Computed values

rSCAN gives a neutral Te antisite on the Ge site (site 4 of 4) in ordered GeS0.25Te0.75 (space group Pm, no. 6) (32-atom cell, μi = μi(pure element)) (remark: doubtful: it includes the strain energy of another functional's geometry) a formation energy of 1.06 eV.
PET-MAD-S 1.6 (machine-learned potential) predicts that Ag2BaAs2 (space group I4/mmm, no. 139) has a ΔEf of -0.60 eV atom⁻¹.
r2SCAN meta-GGA gives Pt substituting for Ru in Ru (space group Fm-3m) (1 in 27) a ΔE_sub of -0.37 eV.
r2SCAN+D3(BJ) gives substitutional Sb on the Sn site in SnZrS2Se2 (space group P3m1, no. 156) (1 of 4 replaced) a cell length a of 3.739 Å, a c lattice constant of 12.11 Å, an average distance from the dopant site to its 6 nearest neighbors of 2.691 Å and a ΔV_atom/V_atom of 0.492 %.
HSE06 hybrid DFT gives an isolated sheet of BiSbSeTe2 (remark: doubtful) a conduction band minimum below the vacuum level of 4.46 eV.
rigid-ion Morse (force field) gives Cu4SrBaO4 (space group I-4m2, no. 119) (remark: doubtful: it relaxed to a cell whose proportions differ from the given one's by over 8%) a highest zone-center phonon frequency of the computed cell of 663.5 cm^-1 and a ΔE_mix vs. I41/amd SrCu2O2 and I41/amd BaCu2O2 of 11.37 meV/atom.
PET-OMat-S (machine-learned potential) predicts that NiRuGe2 (space group Pmn21, no. 31) (remark: without LO-TO splitting) has a highest optical phonon frequency at Γ of 290 cm^-1.
GGA-PBEsol predicts that the MnFeSSe(11-20) surface (space group R3m, no. 160) (7.0 Å slab) (remark: doubtful) has a mean density of states in a window of roughly ±0.2 eV centred on EF of 0.749 states/eV per atom, a spin polarisation in the vicinity of the Fermi level of -9.67 % and a maximum atom-resolved spin moment of 3.138 Bohr magnetons.
GGA-PBEsol predicts that the MgAgAs-type NiLuSb(110) surface (8.7 Å slab) has an E_vac − EF of 3.69 eV.
DFT-LDA predicts that the (010) surface of MnCoSi (space group Pnma) (5.3 Å film) has a mean density of states in a window of roughly ±0.2 eV centred on EF of 0.827 states/eV per atom, a spin polarisation in the vicinity of the Fermi level of -36.90 % and a maximum atom-resolved spin moment of 2.842 Bohr magnetons.
r2SCAN+D4 gives the wurtzite magnesium telluride(10-10) surface (space group P63mc, no. 186) (7.9 Å slab) a conduction band minimum below the vacuum level of 2.96 eV.
GGA-PBE gives a neutral O interstitial in rock-salt TaC (space group Fm-3m) (32-atom cell, Ta-rich) a formation energy of 2.16 eV.